Calculated properties

At the PBEsol level, TaNaO2S (P4/mmm) shows a volume of 15 Å³/atom. At the r2SCAN level, Ti3VAl2C2 (titanium vanadium aluminum carbide) (P3m1) ((0001)-plane biaxial strain: -1%) shows a lattice constant a of 2.978 Å, a lattice constant c of 13.66 Å, a density of 4.314 g/cm³, a mean distance to the nearest neighbour of 2.253 Å, a shortest distance from Al to its first shell of neighbours of 2.746 Å and a longest distance from Al to its first shell of neighbours of 2.978 Å. At the PET-OMat-S (machine-learned potential) level, ScNbO4 (scandium orthoniobate) (P-4m2) (under 3 GPa pressure) shows a volume of 11 Å³/atom. At the PBEsol level, Cd3S2Se (I-4m2) shows an elastic constant C33 of 70.61 GPa, an elastic constant C44 of 24.49 GPa, a Poisson's ratio (Hill average) of 0.370, a longitudinal speed of sound in a polycrystal of 3.966 km/s, a transverse speed of sound in a polycrystal of 1.802 km/s and an elastic Debye temperature of 204.4 K. According to PBEsol, a sheet of ZrVSe3Te has a computed band gap of 0.0 eV. According to PET-MAD-S 1.6 (machine-learned potential), cubic perovskite lanthanum aluminum oxide ((001)-plane biaxial strain: -0.75%) has an energy relative to the unstrained cell of 1.459 meV/atom and a mean in-plane stress, positive in tension of -2.955 GPa. According to PBE, Mg2HgZn2Te5 (magnesium mercury zinc telluride) (R3m) (R3m atomic arrangement with 12% mixed pairs) has an energy relative to the R3m order with 0% unlike pairs of -0.060 meV/atom. At the PBEsol level, Sr2N (distrontium nitride) (R-3m) ([0001] axis strained uniaxially by +0.8%) shows a density of states within about 0.2 eV of the Fermi level of 0.317 states/eV per atom, a mean Fermi velocity of 4.707 10⁵ m/s, an energy relative to the unstrained cell of 0.228 meV/atom and a uniaxial stress, positive in tension of 0.349 GPa. According to PBEsol, CoNiSi4 (cobalt nickel silicide) (R-3m) has a formation energy of -0.6 eV/atom. At the rev-vdW-DF2 level, CrSe2 (P-3m1) (-3% biaxial strain in the (0001) plane) shows a lattice constant a of 3.382 Å, a lattice constant c of 5.832 Å, a density of 6.036 g/cm³, a mean distance to the nearest neighbour of 2.462 Å, a shortest distance from Se to its first shell of neighbours of 2.462 Å and a longest distance from Se to its first shell of neighbours of 2.462 Å. When unstrained CrSe2 (octahedral coordination, P-3m1) is measured, a = 3.399, c = 5.915 Å. According to r2SCAN, cubic titanium(IV) carbide (under 9 GPa pressure) (remark: without LO-TO splitting) has a highest zone-center phonon frequency of 543 cm-1. At the PBE+D3(BJ) level, VTiS2Te2 (P3m1) (same cell size and shape as MoVS2Te2) shows a net magnetic moment of 0.1 μB/atom.